Computed values

| crystal | symmetry | system | method | remark | substitution energy E_sub [eV] |
|---|---|---|---|---|---|
| zinc-blende Si₀.₅Ge₀.₅ | F4̄3m | substitutional Nb on the Si site, 1 out of 27 | DFT (r2SCAN) | doubtful | 2.75 |
| cubic indium germanate | - | substitutional Y on the In site, 1 out of 8 | AM05 | doubtful: it includes the strain energy of another functional's geometry | -5.44 |